Simulation summary

HSE06 run on Ta5NbIr4Pt2Al4Sb2 (C2, monoclinic) finished: theoretical band gap with spin-orbit coupling = 0.71 eV
HSE06 run on YAl7N8 (Pmc21) finished: theoretical band gap with spin-orbit coupling = 4.41 eV
HSE06 run on Dy31SbO48 (R3, rhombohedral) (remark: 4f levels left out) finished: theoretical band gap with spin-orbit coupling = 3.85 eV
HSE06 run on lead hafnium titanium oxide Pb4HfTi3O12 (I4mm, tetragonal) finished: theoretical band gap with spin-orbit coupling = 3.25 eV